Relaxed structures from a DFT study of interstitial F at the 1/2⟨110⟩ edge dislocation in Ag (Fm-3m)

They can include metastable forms and reference structures, such as a clean host or a free molecule. Learned potentials proposed many of the starting structures, and made any amorphous part.

The defect in the perfect supercell (Ag288F), relaxed in PBEsol with the first 44 atoms held:
289
Lattice="22.9323 0 0 11.4661 21.0646 0 0 0 9.93" pbc="T T T"
Ag 8.6 0 0
Ag 5.733 7.022 0
Ag 8.6 7.022 0
Ag 11.466 7.022 0
Ag 20.066 14.043 0
Ag 8.6 4.681 1.655
Ag 17.199 11.703 1.655
Ag 20.066 11.703 1.655
Ag 22.932 11.703 1.655
Ag 20.066 18.724 1.655
Ag 7.166 7.022 2.483
Ag 10.033 7.022 2.483
Ag 18.633 14.043 2.483
Ag 21.499 14.043 2.483
Ag 8.6 2.341 3.31
Ag 14.333 9.362 3.31
Ag 25.799 9.362 3.31
Ag 20.066 16.384 3.31
Ag 7.166 4.681 4.138
Ag 10.033 4.681 4.138
Ag 18.633 11.703 4.138
Ag 21.499 11.703 4.138
Ag 8.6 0 4.965
Ag 5.733 7.022 4.965
Ag 8.6 7.022 4.965
Ag 11.466 7.022 4.965
Ag 20.066 14.043 4.965
Ag 8.6 4.681 6.62
Ag 17.199 11.703 6.62
Ag 20.066 11.703 6.62
Ag 22.932 11.703 6.62
Ag 20.066 18.724 6.62
Ag 7.166 7.022 7.448
Ag 10.033 7.022 7.448
Ag 18.633 14.043 7.448
Ag 21.499 14.043 7.448
Ag 8.6 2.341 8.275
Ag 14.333 9.362 8.275
Ag 25.799 9.362 8.275
Ag 20.066 16.384 8.275
Ag 7.166 4.681 9.103
Ag 10.033 4.681 9.103
Ag 18.633 11.703 9.103
Ag 21.499 11.703 9.103
Ag 5.745 0.001 0.001
Ag 20.066 -0.002 0.015
Ag 14.332 7.022 -0.001
Ag 25.799 7.023 -0.001
Ag 8.6 14.017 0.01
Ag 11.478 14.018 0.004
Ag 28.653 14.018 0.005
Ag 1.442 2.347 0.829
Ag 4.306 2.343 0.83
Ag 7.169 2.342 0.83
Ag 10.03 2.342 0.829
Ag 12.892 2.342 0.83
Ag 15.759 2.345 0.83
Ag 18.634 2.387 0.788
Ag 21.5 2.39 0.787
Ag 7.165 9.355 0.832
Ag 10.033 9.355 0.832
Ag 12.901 9.357 0.829
Ag 15.767 9.364 0.824
Ag 18.634 9.368 0.822
Ag 21.5 9.368 0.822
Ag 24.365 9.364 0.825
Ag 27.23 9.357 0.829
Ag 10.068 16.326 0.826
Ag 30.065 16.324 0.826
Ag 12.92 16.374 0.827
Ag 15.778 16.379 0.824
Ag 18.637 16.382 0.826
Ag 21.496 16.381 0.825
Ag 24.355 16.377 0.823
Ag 27.212 16.373 0.827
Ag 31.533 18.561 1.45
Ag 17.196 4.7 1.645
Ag 20.067 4.705 1.644
Ag 22.937 4.701 1.645
Ag 14.355 18.718 1.65
Ag 25.777 18.715 1.65
Ag 2.87 4.685 1.656
Ag 5.735 4.683 1.656
Ag 11.465 4.682 1.657
Ag 14.33 4.684 1.656
Ag 8.599 11.686 1.665
Ag 11.469 11.688 1.661
Ag 14.336 11.696 1.654
Ag 25.795 11.696 1.654
Ag 28.663 11.687 1.661
Ag 11.474 18.724 1.66
Ag 17.211 18.721 1.654
Ag 22.92 18.721 1.653
Ag 28.658 18.719 1.662
Ag 18.441 0.153 2.382
Ag 21.689 0.157 2.381
Ag 1.499 0 2.485
Ag 4.325 0.001 2.483
Ag 7.172 0.001 2.482
Ag 10.025 0 2.484
Ag 12.874 0.001 2.484
Ag 15.698 -0.001 2.484
Ag 4.3 7.021 2.482
Ag 12.899 7.021 2.483
Ag 15.764 7.03 2.479
Ag 18.632 7.036 2.474
Ag 21.501 7.037 2.474
Ag 24.367 7.03 2.478
Ag 10.033 14.017 2.493
Ag 12.911 14.023 2.482
Ag 15.772 14.039 2.48
Ag 24.359 14.037 2.48
Ag 27.22 14.023 2.483
Ag 30.098 14.017 2.494
Ag 5.742 2.344 3.313
Ag 11.457 2.344 3.313
Ag 2.886 2.351 3.313
Ag 14.312 2.35 3.313
Ag 17.166 2.394 3.324
Ag 20.065 2.352 3.298
Ag 22.965 2.397 3.321
Ag 5.733 9.355 3.314
Ag 8.6 9.354 3.315
Ag 11.467 9.355 3.314
Ag 17.199 9.37 3.306
Ag 20.066 9.371 3.305
Ag 22.933 9.37 3.306
Ag 11.5 16.33 3.297
Ag 28.634 16.328 3.299
Ag 14.354 16.374 3.307
Ag 17.209 16.38 3.307
Ag 22.924 16.38 3.307
Ag 25.78 16.373 3.307
Ag 31.533 16.374 3.322
F 31.535 19.891 3.309
Ag 4.307 4.687 4.141
Ag 12.893 4.686 4.141
Ag 15.755 4.701 4.139
Ag 18.633 4.708 4.128
Ag 21.5 4.708 4.126
Ag 24.378 4.702 4.138
Ag 7.165 11.688 4.147
Ag 10.033 11.689 4.146
Ag 12.901 11.694 4.141
Ag 15.767 11.704 4.137
Ag 24.366 11.703 4.138
Ag 27.231 11.694 4.142
Ag 12.969 18.725 4.136
Ag 15.793 18.724 4.136
Ag 18.641 18.724 4.136
Ag 21.494 18.724 4.138
Ag 24.341 18.723 4.137
Ag 27.166 18.724 4.136
Ag 10.229 18.57 4.241
Ag 29.908 18.571 4.24
Ag 0.007 0.006 4.959
Ag 2.889 0.01 4.97
Ag 5.746 0.003 4.967
Ag 11.455 0.003 4.967
Ag 14.311 0.007 4.971
Ag 17.192 0.001 4.961
Ag 14.329 7.028 4.966
Ag 17.197 7.037 4.959
Ag 20.066 7.039 4.956
Ag 22.935 7.038 4.959
Ag 25.802 7.028 4.966
Ag 8.599 14.021 4.976
Ag 11.47 14.024 4.975
Ag 14.336 14.04 4.964
Ag 17.201 14.042 4.964
Ag 22.931 14.042 4.964
Ag 25.796 14.04 4.964
Ag 28.661 14.024 4.976
Ag 20.065 0.164 5.166
Ag 4.311 2.347 5.797
Ag 7.17 2.343 5.795
Ag 10.029 2.342 5.795
Ag 12.887 2.346 5.797
Ag 1.454 2.352 5.793
Ag 15.745 2.35 5.794
Ag 18.598 2.399 5.795
Ag 21.533 2.4 5.794
Ag 7.166 9.357 5.798
Ag 10.032 9.357 5.798
Ag 12.899 9.361 5.796
Ag 15.764 9.367 5.791
Ag 18.633 9.37 5.788
Ag 21.5 9.37 5.788
Ag 24.368 9.368 5.791
Ag 27.233 9.361 5.795
Ag 10.032 16.337 5.834
Ag 30.098 16.335 5.833
Ag 12.907 16.379 5.791
Ag 15.774 16.382 5.79
Ag 18.636 16.382 5.791
Ag 21.497 16.382 5.79
Ag 24.36 16.382 5.79
Ag 27.224 16.378 5.791
Ag 2.875 4.689 6.623
Ag 5.738 4.684 6.622
Ag 11.462 4.684 6.623
Ag 14.325 4.687 6.624
Ag 17.188 4.706 6.616
Ag 20.066 4.707 6.61
Ag 22.945 4.706 6.614
Ag 8.599 11.691 6.631
Ag 11.466 11.693 6.628
Ag 14.333 11.702 6.621
Ag 25.798 11.701 6.621
Ag 28.664 11.694 6.628
Ag 14.361 18.723 6.624
Ag 17.212 18.724 6.622
Ag 22.921 18.723 6.619
Ag 25.774 18.723 6.623
Ag 31.532 18.726 6.605
Ag 11.512 18.726 6.659
Ag 28.623 18.724 6.656
Ag 1.461 0.009 7.439
Ag 4.317 0.003 7.448
Ag 7.172 0.001 7.449
Ag 10.026 0.002 7.448
Ag 12.882 0.003 7.448
Ag 15.739 0.006 7.44
Ag 4.303 7.023 7.449
Ag 12.897 7.022 7.449
Ag 15.762 7.03 7.446
Ag 18.632 7.037 7.44
Ag 21.501 7.037 7.439
Ag 24.369 7.03 7.445
Ag 12.904 14.037 7.448
Ag 15.769 14.042 7.445
Ag 24.362 14.04 7.445
Ag 27.226 14.035 7.448
Ag 18.602 0.007 7.481
Ag 21.531 0.008 7.479
Ag 10.033 14.025 7.467
Ag 30.097 14.024 7.467
Ag 2.877 2.346 8.278
Ag 5.739 2.344 8.279
Ag 11.46 2.343 8.279
Ag 14.323 2.345 8.278
Ag 20.065 2.348 8.252
Ag 17.183 2.357 8.269
Ag 22.95 2.36 8.267
Ag 5.733 9.357 8.279
Ag 8.6 9.354 8.279
Ag 11.467 9.357 8.279
Ag 17.199 9.368 8.271
Ag 20.066 9.37 8.271
Ag 22.933 9.367 8.271
Ag 11.484 16.367 8.282
Ag 14.343 16.38 8.272
Ag 17.206 16.382 8.272
Ag 22.927 16.38 8.271
Ag 25.789 16.378 8.272
Ag 28.648 16.364 8.283
Ag 31.533 16.376 8.299
Ag 4.304 4.684 9.105
Ag 12.896 4.683 9.105
Ag 15.762 4.688 9.102
Ag 18.632 4.699 9.084
Ag 21.501 4.701 9.084
Ag 24.371 4.689 9.102
Ag 7.165 11.687 9.111
Ag 10.034 11.687 9.11
Ag 12.904 11.694 9.104
Ag 15.769 11.702 9.101
Ag 24.363 11.701 9.101
Ag 27.229 11.694 9.105
Ag 12.928 18.719 9.111
Ag 15.784 18.722 9.103
Ag 18.639 18.723 9.103
Ag 21.494 18.723 9.101
Ag 24.349 18.721 9.102
Ag 27.204 18.716 9.111
Ag 30.066 18.717 9.069
Ag 32.997 18.717 9.068
Ag 0.042 0 9.894
Ag 2.891 0.002 9.927
Ag 11.454 0.001 9.929
Ag 14.305 0.002 9.926
Ag 17.156 -0.002 9.893
Ag 17.199 7.031 9.922
Ag 20.066 7.034 9.919
Ag 22.934 7.031 9.923
Ag 14.341 14.037 9.926
Ag 17.203 14.041 9.928
Ag 22.928 14.041 9.929
Ag 25.791 14.036 9.927

The defect in the perfect supercell (Ag288F), relaxed in PBEsol with the first 48 atoms held:
289
Lattice="22.9323 0 0 11.4661 21.0646 0 0 0 9.93" pbc="T T T"
Ag 8.6 7.022 0
Ag 11.466 7.022 0
Ag 10.033 2.341 0.828
Ag 15.766 9.362 0.828
Ag 18.633 9.362 0.828
Ag 24.366 9.362 0.828
Ag 27.232 9.362 0.828
Ag 21.499 16.384 0.828
Ag 8.6 4.681 1.655
Ag 11.466 4.681 1.655
Ag 20.066 11.703 1.655
Ag 22.932 11.703 1.655
Ag 10.033 0 2.483
Ag 7.166 7.022 2.483
Ag 10.033 7.022 2.483
Ag 12.899 7.022 2.483
Ag 21.499 14.043 2.483
Ag 17.199 9.362 3.31
Ag 25.799 9.362 3.31
Ag 10.033 4.681 4.138
Ag 18.633 11.703 4.138
Ag 21.499 11.703 4.138
Ag 24.366 11.703 4.138
Ag 21.499 18.724 4.138
Ag 8.6 7.022 4.965
Ag 11.466 7.022 4.965
Ag 10.033 2.341 5.793
Ag 15.766 9.362 5.793
Ag 18.633 9.362 5.793
Ag 24.366 9.362 5.793
Ag 27.232 9.362 5.793
Ag 21.499 16.384 5.793
Ag 8.6 4.681 6.62
Ag 11.466 4.681 6.62
Ag 20.066 11.703 6.62
Ag 22.932 11.703 6.62
Ag 10.033 0 7.448
Ag 7.166 7.022 7.448
Ag 10.033 7.022 7.448
Ag 12.899 7.022 7.448
Ag 21.499 14.043 7.448
Ag 17.199 9.362 8.275
Ag 25.799 9.362 8.275
Ag 10.033 4.681 9.103
Ag 18.633 11.703 9.103
Ag 21.499 11.703 9.103
Ag 24.366 11.703 9.103
Ag 21.499 18.724 9.103
Ag 2.879 0.001 0.009
Ag 5.741 0.004 0.003
Ag 8.602 0.003 0.003
Ag 11.463 0.003 0.001
Ag 14.323 0.003 0.001
Ag 17.187 0 0.009
Ag 5.733 7.021 0.002
Ag 14.333 7.021 0.002
Ag 8.597 14.007 0.022
Ag 11.469 14.008 0.022
Ag 1.427 2.345 0.829
Ag 4.302 2.345 0.83
Ag 7.168 2.344 0.829
Ag 12.897 2.344 0.828
Ag 15.764 2.344 0.829
Ag 18.639 2.343 0.83
Ag 21.501 2.454 0.75
Ag 7.167 9.356 0.833
Ag 10.033 9.352 0.837
Ag 12.899 9.356 0.833
Ag 21.5 9.373 0.822
Ag 12.975 16.277 0.812
Ag 30.021 16.267 0.812
Ag 15.807 16.367 0.817
Ag 18.65 16.378 0.822
Ag 24.347 16.377 0.822
Ag 27.192 16.365 0.815
Ag 10.035 16.361 0.858
Ag 11.807 18.586 1.5
Ag 31.186 18.572 1.491
Ag 20.061 4.726 1.645
Ag 22.939 4.727 1.643
Ag 2.868 4.684 1.655
Ag 5.735 4.683 1.656
Ag 14.331 4.683 1.656
Ag 17.199 4.684 1.655
Ag 8.6 11.687 1.672
Ag 11.466 11.688 1.672
Ag 14.336 11.69 1.662
Ag 17.2 11.701 1.658
Ag 25.798 11.702 1.658
Ag 28.662 11.689 1.662
Ag 14.473 18.724 1.657
Ag 17.254 18.726 1.653
Ag 20.078 18.726 1.654
Ag 22.918 18.725 1.656
Ag 25.743 18.725 1.653
Ag 28.523 18.72 1.656
Ag 1.444 0.009 2.481
Ag 4.325 0.016 2.49
Ag 7.18 0.008 2.486
Ag 12.887 0.007 2.487
Ag 15.74 0.014 2.488
Ag 18.622 0.005 2.481
Ag 21.502 0.42 2.474
Ag 4.301 7.022 2.482
Ag 15.764 7.021 2.483
Ag 18.627 7.037 2.48
Ag 21.5 7.049 2.475
Ag 24.37 7.038 2.479
Ag 10.032 14.033 2.506
Ag 12.906 14.017 2.501
Ag 15.768 14.043 2.484
Ag 18.635 14.042 2.481
Ag 24.364 14.042 2.48
Ag 27.231 14.042 2.484
Ag 30.092 14.014 2.504
F 32.953 19.32 2.482
Ag 5.744 2.349 3.315
Ag 8.604 2.344 3.312
Ag 11.463 2.344 3.312
Ag 14.322 2.347 3.314
Ag 2.89 2.354 3.312
Ag 17.176 2.351 3.313
Ag 20.003 2.452 3.341
Ag 22.997 2.456 3.34
Ag 5.731 9.357 3.315
Ag 8.598 9.355 3.318
Ag 11.466 9.355 3.318
Ag 14.334 9.358 3.314
Ag 20.065 9.373 3.307
Ag 22.933 9.374 3.308
Ag 11.474 16.365 3.334
Ag 14.339 16.386 3.313
Ag 17.208 16.384 3.304
Ag 20.07 16.382 3.308
Ag 22.93 16.383 3.308
Ag 25.792 16.385 3.304
Ag 28.661 16.385 3.312
Ag 31.524 16.362 3.336
Ag 4.313 4.688 4.142
Ag 7.172 4.684 4.139
Ag 12.895 4.684 4.138
Ag 15.754 4.688 4.141
Ag 18.608 4.723 4.146
Ag 21.5 4.727 4.135
Ag 24.392 4.724 4.145
Ag 15.766 11.703 4.141
Ag 27.233 11.702 4.141
Ag 12.915 18.723 4.146
Ag 15.797 18.727 4.142
Ag 18.65 18.727 4.139
Ag 24.349 18.726 4.138
Ag 27.202 18.727 4.141
Ag 30.086 18.72 4.144
Ag 7.164 11.69 4.151
Ag 10.033 11.691 4.152
Ag 12.902 11.691 4.15
Ag 32.967 18.575 4.514
Ag 2.869 0.005 4.955
Ag 5.74 0.006 4.971
Ag 8.602 0.003 4.969
Ag 11.463 0.004 4.968
Ag 14.326 0.005 4.969
Ag 17.197 0.001 4.955
Ag 20.064 0.005 4.968
Ag 22.934 0.008 4.97
Ag 5.738 7.023 4.968
Ag 14.327 7.023 4.968
Ag 17.188 7.032 4.97
Ag 20.062 7.042 4.96
Ag 22.937 7.043 4.96
Ag 25.809 7.033 4.969
Ag 8.594 14.017 4.987
Ag 11.471 14.018 4.987
Ag 14.333 14.045 4.974
Ag 17.204 14.04 4.961
Ag 20.069 14.042 4.963
Ag 22.93 14.041 4.962
Ag 25.795 14.04 4.96
Ag 28.664 14.043 4.973
Ag 4.307 2.343 5.797
Ag 7.171 2.345 5.796
Ag 12.896 2.343 5.795
Ag 15.759 2.342 5.797
Ag 21.499 2.344 5.777
Ag 1.452 2.355 5.799
Ag 18.615 2.352 5.799
Ag 7.166 9.359 5.799
Ag 10.032 9.356 5.799
Ag 12.9 9.359 5.799
Ag 21.5 9.372 5.789
Ag 12.898 16.386 5.808
Ag 15.779 16.378 5.783
Ag 18.641 16.38 5.786
Ag 24.358 16.38 5.785
Ag 27.22 16.377 5.782
Ag 30.101 16.383 5.807
Ag 10.033 16.283 5.893
Ag 2.877 4.688 6.627
Ag 5.738 4.683 6.623
Ag 14.329 4.682 6.623
Ag 17.19 4.687 6.627
Ag 20.063 4.69 6.604
Ag 22.936 4.689 6.603
Ag 8.599 11.689 6.635
Ag 11.467 11.688 6.635
Ag 14.334 11.701 6.627
Ag 17.202 11.698 6.618
Ag 25.795 11.698 6.618
Ag 28.665 11.7 6.626
Ag 14.377 18.724 6.602
Ag 17.224 18.723 6.614
Ag 20.073 18.724 6.619
Ag 22.924 18.724 6.618
Ag 25.774 18.723 6.613
Ag 28.622 18.723 6.598
Ag 11.527 18.722 6.721
Ag 31.475 18.719 6.72
Ag 1.454 0.018 7.445
Ag 4.308 0.003 7.448
Ag 12.894 0.003 7.45
Ag 15.758 0 7.447
Ag 18.614 0.016 7.444
Ag 18.631 7.023 7.445
Ag 21.499 7.036 7.43
Ag 24.367 7.022 7.444
Ag 15.778 14.032 7.442
Ag 18.64 14.038 7.443
Ag 24.358 14.038 7.441
Ag 27.219 14.03 7.441
Ag 7.171 0.003 7.452
Ag 4.303 7.024 7.451
Ag 15.763 7.022 7.45
Ag 10.034 14.006 7.492
Ag 12.901 14.039 7.461
Ag 30.097 14.037 7.462
Ag 32.965 21.056 7.452
Ag 2.874 2.345 8.283
Ag 5.737 2.343 8.279
Ag 8.6 2.342 8.277
Ag 11.464 2.342 8.275
Ag 14.329 2.342 8.278
Ag 17.195 2.344 8.283
Ag 20.062 2.347 8.251
Ag 22.937 2.349 8.252
Ag 5.733 9.357 8.277
Ag 8.599 9.352 8.282
Ag 11.466 9.352 8.281
Ag 14.333 9.357 8.277
Ag 20.065 9.368 8.27
Ag 22.934 9.368 8.27
Ag 11.481 16.369 8.33
Ag 14.366 16.365 8.259
Ag 17.221 16.374 8.265
Ag 20.073 16.381 8.271
Ag 22.926 16.38 8.27
Ag 25.777 16.372 8.263
Ag 28.632 16.362 8.259
Ag 31.519 16.368 8.332
Ag 13.003 18.719 9.049
Ag 29.992 18.718 9.043
Ag 4.303 4.684 9.106
Ag 7.169 4.683 9.104
Ag 12.898 4.683 9.103
Ag 15.764 4.681 9.105
Ag 18.636 4.682 9.099
Ag 21.501 4.723 9.067
Ag 24.364 4.683 9.098
Ag 7.165 11.685 9.109
Ag 10.033 11.677 9.12
Ag 12.902 11.687 9.109
Ag 15.774 11.689 9.101
Ag 27.225 11.688 9.101
Ag 15.82 18.72 9.09
Ag 18.655 18.723 9.099
Ag 24.343 18.723 9.096
Ag 27.176 18.717 9.088
Ag 32.967 18.712 9.146
Ag 0.008 0.003 9.924
Ag 20.056 0 9.923
Ag 17.2 7.021 9.928
Ag 20.065 7.04 9.918
Ag 22.935 7.04 9.918
Ag 25.798 7.021 9.928
Ag 14.359 14.004 9.922
Ag 17.213 14.033 9.926
Ag 20.07 14.041 9.929
Ag 22.928 14.039 9.928
Ag 25.785 14.032 9.926
Ag 28.637 14.001 9.921

The defect in the perfect supercell (Ag288F), relaxed in PBEsol with the first 36 atoms held:
289
Lattice="22.9323 0 0 11.4661 21.0646 0 0 0 9.93" pbc="T T T"
Ag 25.799 7.022 0
Ag 20.066 14.043 0
Ag 7.166 2.341 0.828
Ag 15.766 9.362 0.828
Ag 18.633 9.362 0.828
Ag 21.499 9.362 0.828
Ag 5.733 4.681 1.655
Ag 8.6 4.681 1.655
Ag 20.066 11.703 1.655
Ag 4.3 7.022 2.483
Ag 12.899 7.022 2.483
Ag 8.6 2.341 3.31
Ag 17.199 9.362 3.31
Ag 20.066 9.362 3.31
Ag 22.932 9.362 3.31
Ag 7.166 4.681 4.138
Ag 10.033 4.681 4.138
Ag 18.633 11.703 4.138
Ag 25.799 7.022 4.965
Ag 20.066 14.043 4.965
Ag 7.166 2.341 5.793
Ag 15.766 9.362 5.793
Ag 18.633 9.362 5.793
Ag 21.499 9.362 5.793
Ag 5.733 4.681 6.62
Ag 8.6 4.681 6.62
Ag 20.066 11.703 6.62
Ag 4.3 7.022 7.448
Ag 12.899 7.022 7.448
Ag 8.6 2.341 8.275
Ag 17.199 9.362 8.275
Ag 20.066 9.362 8.275
Ag 22.932 9.362 8.275
Ag 7.166 4.681 9.103
Ag 10.033 4.681 9.103
Ag 18.633 11.703 9.103
Ag 2.878 0.007 0.011
Ag 5.74 0.004 0.01
Ag 8.6 0.002 0.008
Ag 11.458 0.003 0.009
Ag 14.319 0.005 0.011
Ag 5.732 7.016 0.001
Ag 8.599 7.011 0.005
Ag 11.469 7.015 0
Ag 8.599 14.039 0.017
Ag 1.434 2.34 0.82
Ag 4.303 2.344 0.833
Ag 10.03 2.342 0.832
Ag 12.895 2.342 0.833
Ag 15.765 2.338 0.819
Ag 18.628 2.365 0.807
Ag 21.505 2.366 0.807
Ag 7.161 9.339 0.834
Ag 10.037 9.339 0.833
Ag 12.909 9.348 0.823
Ag 27.222 9.35 0.824
Ag 24.361 9.361 0.825
Ag 10.034 16.377 0.824
Ag 12.902 16.382 0.838
Ag 15.773 16.378 0.823
Ag 18.635 16.379 0.823
Ag 21.496 16.38 0.823
Ag 24.358 16.377 0.821
Ag 27.229 16.378 0.838
Ag 30.097 16.375 0.824
Ag 31.53 18.871 1.279
Ag 17.196 4.693 1.643
Ag 20.066 4.692 1.642
Ag 22.935 4.693 1.643
Ag 11.49 11.658 1.648
Ag 28.639 11.658 1.649
Ag 11.478 18.727 1.649
Ag 28.649 18.725 1.647
Ag 2.866 4.682 1.652
Ag 11.467 4.679 1.657
Ag 14.333 4.68 1.653
Ag 8.599 11.655 1.658
Ag 14.343 11.696 1.652
Ag 17.203 11.699 1.655
Ag 22.927 11.699 1.653
Ag 25.786 11.695 1.651
Ag 14.362 18.721 1.652
Ag 17.215 18.722 1.656
Ag 20.065 18.722 1.655
Ag 22.914 18.721 1.655
Ag 25.767 18.72 1.651
Ag 1.436 -0.002 2.481
Ag 4.306 -0.001 2.49
Ag 7.169 0 2.488
Ag 10.029 0 2.489
Ag 12.891 -0.001 2.49
Ag 18.624 0.018 2.459
Ag 21.506 0.021 2.458
Ag 7.165 7.01 2.487
Ag 10.034 7.01 2.487
Ag 15.764 7.026 2.479
Ag 18.632 7.029 2.475
Ag 21.5 7.028 2.475
Ag 24.367 7.026 2.478
Ag 10.095 13.93 2.452
Ag 30.034 13.927 2.453
Ag 12.921 14.032 2.48
Ag 15.776 14.036 2.479
Ag 18.635 14.039 2.48
Ag 21.496 14.038 2.481
Ag 24.354 14.035 2.478
Ag 27.209 14.029 2.481
Ag 27.226 21.062 2.48
Ag 2.866 2.341 3.309
Ag 5.734 2.341 3.312
Ag 11.464 2.341 3.313
Ag 14.331 2.341 3.31
Ag 17.192 2.368 3.292
Ag 20.066 2.35 3.288
Ag 22.938 2.369 3.289
Ag 5.729 9.344 3.316
Ag 8.599 9.334 3.318
Ag 11.471 9.344 3.315
Ag 14.333 9.364 3.311
Ag 25.798 9.361 3.311
Ag 31.529 15.963 3.32
Ag 11.476 16.378 3.312
Ag 14.359 16.369 3.305
Ag 17.212 16.376 3.305
Ag 20.065 16.378 3.305
Ag 22.919 16.375 3.306
Ag 25.773 16.367 3.303
Ag 28.654 16.373 3.312
F 31.541 18.128 3.311
Ag 4.299 4.68 4.135
Ag 12.9 4.682 4.136
Ag 15.762 4.695 4.132
Ag 18.633 4.696 4.121
Ag 21.498 4.696 4.121
Ag 24.368 4.694 4.131
Ag 10.037 11.656 4.149
Ag 12.899 11.7 4.139
Ag 15.768 11.701 4.138
Ag 21.498 11.701 4.138
Ag 24.363 11.7 4.136
Ag 27.231 11.699 4.138
Ag 13.041 18.728 4.137
Ag 15.822 18.723 4.14
Ag 18.648 18.722 4.138
Ag 21.485 18.722 4.14
Ag 24.31 18.722 4.14
Ag 27.092 18.724 4.136
Ag 7.159 11.656 4.15
Ag 10.378 18.874 4.301
Ag 29.758 18.863 4.295
Ag 20.064 0.022 4.936
Ag 2.906 0.018 4.978
Ag 5.751 0.005 4.972
Ag 8.601 0.003 4.971
Ag 11.449 0.006 4.973
Ag 14.292 0.017 4.977
Ag 0.077 0.115 4.981
Ag 17.123 0.107 4.981
Ag 5.731 7.014 4.969
Ag 8.599 7.011 4.972
Ag 11.467 7.015 4.969
Ag 14.331 7.028 4.963
Ag 17.2 7.028 4.96
Ag 20.066 7.031 4.956
Ag 22.932 7.028 4.96
Ag 8.598 13.928 5.043
Ag 11.459 14.04 4.963
Ag 14.335 14.039 4.964
Ag 17.202 14.04 4.964
Ag 22.93 14.039 4.963
Ag 25.797 14.038 4.963
Ag 28.672 14.038 4.964
Ag 10.027 2.344 5.795
Ag 1.46 2.382 5.802
Ag 4.312 2.351 5.797
Ag 12.885 2.351 5.799
Ag 15.74 2.38 5.801
Ag 18.63 2.376 5.772
Ag 21.502 2.376 5.772
Ag 7.163 9.341 5.805
Ag 10.034 9.342 5.805
Ag 12.897 9.363 5.796
Ag 24.366 9.362 5.791
Ag 27.233 9.362 5.795
Ag 10.042 16.383 5.8
Ag 12.912 16.383 5.784
Ag 15.775 16.38 5.792
Ag 18.636 16.381 5.79
Ag 21.496 16.381 5.789
Ag 24.357 16.38 5.79
Ag 27.219 16.382 5.784
Ag 30.09 16.381 5.799
Ag 2.873 4.695 6.622
Ag 11.463 4.684 6.622
Ag 14.325 4.696 6.622
Ag 17.197 4.697 6.614
Ag 20.065 4.706 6.603
Ag 22.933 4.698 6.614
Ag 11.462 11.7 6.625
Ag 14.334 11.701 6.618
Ag 17.201 11.701 6.619
Ag 22.93 11.701 6.619
Ag 25.796 11.699 6.617
Ag 28.666 11.7 6.625
Ag 14.389 18.731 6.635
Ag 17.222 18.724 6.628
Ag 20.065 18.724 6.623
Ag 22.909 18.725 6.625
Ag 25.744 18.728 6.633
Ag 31.53 18.736 6.578
Ag 8.598 11.66 6.656
Ag 11.573 18.73 6.68
Ag 28.561 18.728 6.675
Ag 18.618 0.014 7.393
Ag 21.512 0.015 7.391
Ag 15.766 7.026 7.445
Ag 18.632 7.032 7.442
Ag 21.5 7.031 7.442
Ag 24.366 7.027 7.446
Ag 12.904 14.039 7.44
Ag 15.769 14.041 7.445
Ag 18.634 14.041 7.447
Ag 21.499 14.041 7.446
Ag 24.362 14.04 7.444
Ag 27.225 14.037 7.44
Ag 1.466 0.021 7.464
Ag 4.321 0.011 7.46
Ag 7.172 0.004 7.457
Ag 10.025 0.003 7.455
Ag 12.878 0.009 7.46
Ag 15.732 0.018 7.464
Ag 7.165 7.015 7.454
Ag 10.032 7.016 7.455
Ag 10.036 14.036 7.472
Ag 30.094 14.034 7.471
Ag 20.065 2.377 8.231
Ag 5.739 2.346 8.281
Ag 11.459 2.346 8.281
Ag 17.198 2.344 8.262
Ag 22.933 2.346 8.262
Ag 2.878 2.353 8.282
Ag 14.321 2.35 8.281
Ag 8.599 9.348 8.293
Ag 5.732 9.36 8.28
Ag 11.467 9.359 8.28
Ag 14.336 9.36 8.274
Ag 25.796 9.36 8.272
Ag 11.485 16.366 8.278
Ag 14.34 16.383 8.275
Ag 17.204 16.381 8.272
Ag 20.066 16.381 8.271
Ag 22.927 16.38 8.271
Ag 25.791 16.38 8.274
Ag 28.645 16.364 8.278
Ag 31.532 16.391 8.271
Ag 30.037 18.726 9.002
Ag 33.023 18.728 9.003
Ag 4.302 4.685 9.104
Ag 12.898 4.682 9.104
Ag 15.767 4.681 9.096
Ag 18.632 4.695 9.089
Ag 21.499 4.694 9.088
Ag 24.366 4.683 9.097
Ag 7.162 11.693 9.12
Ag 10.035 11.692 9.12
Ag 12.908 11.696 9.097
Ag 15.77 11.701 9.1
Ag 21.496 11.701 9.101
Ag 24.36 11.701 9.099
Ag 27.222 11.695 9.097
Ag 12.943 18.725 9.125
Ag 15.79 18.725 9.111
Ag 18.641 18.724 9.106
Ag 21.491 18.724 9.105
Ag 24.34 18.725 9.109
Ag 27.187 18.723 9.122
Ag 20.066 0.1 9.83
Ag 22.93 0 9.916
Ag 14.336 7.016 9.926
Ag 17.199 7.026 9.924
Ag 20.066 7.028 9.924
Ag 22.933 7.025 9.924
Ag 11.483 14.03 9.924
Ag 14.339 14.042 9.925
Ag 17.202 14.04 9.927
Ag 22.928 14.038 9.926
Ag 25.791 14.04 9.925
Ag 28.647 14.028 9.924
Ag 28.667 21.062 9.915
